## beta-gallium oxide, Liᵢ-C_O, charge +1, on the O site with 3 Ga at 1.84 to 1.94 Å, atom: Ga with 3 O at 1.82 to 1.93 Å, 1 C at 1.93 Å and 1 Li at 2.47 Å, 1.9 Å from the defect
HSE06 ΔSCF on r²SCAN geometries results
remark: such values missed their lab check, which had only other elements
Ga 2p binding energy shift with respect to the corresponding site in the pristine bulk: -0.04 eV
Ga 2p binding energy minus its site-averaged value in the defect-free lattice: 0.00 eV

## a-In-Ga-O (cation ratio In:Ga = 1:5), Ga atom (neighbours O at 1.84, 1.85 and 1.87 Å; H at 1.58 Å; nearest metal Ga at 2.90 Å; 1.58 Å from the defect) at an O vacancy with one H 3.0 Å away (charge -1; as H on metal; the missing O was bonded to 3 Ga; the metals nearest to the vacant site are Ga at 1.4 Å, Ga at 1.7 Å, Ga at 2.2 Å, Ga at 3.5 Å and Ga at 3.5 Å)
HSE06 ΔSCF on r²SCAN geometries results
remark: not checked against measurements; a learned potential made the glass; metals trap two of the electrons, and in HSE06 such forms are almost never as stable as charge +1; includes a lasting rearrangement of the glass; without the cell's charged background, about 0.2 eV higher per unit of positive charge
Ga 2p binding energy relative to the average for gallium in the defect-free film: -0.15 eV

## amorphous In-Ga-Zn oxide (In:Ga:Zn = 1:3:6), Ga atom (with a share of the trapped electrons; neighbours O at 1.88, 1.89 and 1.96 Å; nearest metal Ga at 2.39 Å; 1.73 Å from the defect) at an O vacancy with one H 3.7 Å away (charge -1; as H on metal; the missing O was bonded to 1 Ga and 3 Zn; the metals nearest to the vacant site are Ga at 1.3 Å, Ga at 1.7 Å, Zn at 2.3 Å, Zn at 3.3 Å and Zn at 3.4 Å)
r²SCAN ΔSCF results
remark: not checked against measurements; a learned potential made the glass; metals trap two of the electrons, and in HSE06 such forms are almost never as stable as charge +1; without the cell's charged background, about 0.2 eV higher per unit of positive charge
Ga 2p binding energy relative to the average for gallium in the defect-free film: -0.13 eV

## a-Ga-Zn-O (cation ratio Ga:Zn = 5:1), Ga atom (with a share of the trapped electrons; neighbours O at 1.92, 1.95 and 1.96 Å; nearest metal Zn at 2.43 Å; 3.13 Å from the defect) at interstitial H (charge -1; as a hydroxyl; nearest metals Ga at 2.3 Å, Ga at 2.4 Å, Ga at 2.6 Å, Zn at 2.7 Å and Ga at 3.1 Å)
HSE06 ΔSCF on r²SCAN geometries results
remark: not checked against measurements; a learned potential made the glass; metals trap two of the electrons; without the cell's charged background, about 0.2 eV higher per unit of positive charge
Ga 2p binding energy relative to the average for gallium in the defect-free film: -0.60 eV

## a-In–Ga–Zn–O with cation ratio In:Ga:Zn = 2:3:1, Ga atom (neighbours O at 1.83, 1.87, 1.93, 2.03 and 2.09 Å; nearest metal Ga at 3.01 Å; 2.85 Å from the defect) at interstitial H (charge +1; as a hydroxyl; nearest metals Ga at 2.6 Å, Ga at 2.6 Å, In at 2.7 Å, Zn at 2.8 Å and Ga at 2.8 Å)
LAK ΔSCF on r²SCAN geometries results
remark: not checked against measurements; a learned potential made the glass; includes a lasting rearrangement of the glass; without the cell's charged background, about 0.2 eV higher per unit of positive charge
Ga 2p binding energy relative to the average for gallium in the defect-free film: -0.01 eV

## a-Ga-Zn-O (cation ratio Ga:Zn = 2:1), Ga atom (neighbours O at 1.82, 1.87 and 1.89 Å; H at 1.59 Å; nearest metal Zn at 2.95 Å; 1.59 Å from the defect) at an O vacancy holding one H (charge +1; as H on metal; the missing O was bonded to 2 Ga and 1 Zn; nearest metals Ga at 1.9 Å, Zn at 2.0 Å, Ga at 2.5 Å, Ga at 2.5 Å and Zn at 3.5 Å)
LAK ΔSCF on r²SCAN geometries results
remark: not checked against measurements; a learned potential made the glass; includes a lasting rearrangement of the glass; without the cell's charged background, about 0.2 eV higher per unit of positive charge
Ga 2p binding energy relative to the average for gallium in the defect-free film: 0.33 eV

## amorphous Ga-Zn oxide (Ga:Zn = 1:5), Ga atom (with a share of the trapped electrons; neighbours O at 1.86, 1.87 and 1.88 Å; nearest metal Ga at 2.51 Å; 1.58 Å from the defect) at an O vacancy (charge 0; the missing O was bonded to 2 Ga and 1 Zn; nearest metals Ga at 1.6 Å, Ga at 1.8 Å, Zn at 2.5 Å, Zn at 3.0 Å and Zn at 3.4 Å)
r²SCAN ΔSCF results
remark: not checked against measurements; a learned potential made the glass
Ga 2p binding energy relative to the average for gallium in the defect-free film: -0.48 eV

## Al₂O₃ film on the Ga-terminated GaAs(001) substrate, Ga atom (bonded to 1 O at 1.86 Å, 1 Cl at 2.22 Å and 2 As at 2.41 to 2.42 Å; bonded to the added Cl; 0.8 Å into the GaAs from the interface) at a Ga dangling bond (backed by two As and one O) with added Cl (charge 0; 0.2 Å into the GaAs from the interface) in a stack
r²SCAN ΔSCF on HSE06 geometries results
remark: atoms' shifts narrowly missed their lab check; one small model of the interface
Ga 2p CLS vs. the mean BE in the defect-free GaAs interior: 0.49 eV

## a-In-Ga-O (cation ratio In:Ga = 2:1), Ga atom (neighbours O at 1.80, 1.84, 1.85 and 1.97 Å; nearest metal In at 3.10 Å), melt-quench model no. 5, without defects
LAK ΔSCF on r²SCAN geometries results
remark: not checked against measurements; a learned potential made the glass
Ga 2p binding energy relative to the average for gallium in the defect-free film: 0.03 eV